Crystal  Space group  System  Theory  Result
TlPO4  Cmcm  -  r2SCAN+rVV10  density 6.44 g/cm³; energy above competing phases -32 meV/atom; cohesive energy 4.67 eV/atom
Fe6Ga  R-3m  (11-23) surface  r2SCAN meta-GGA  work function 4.3 eV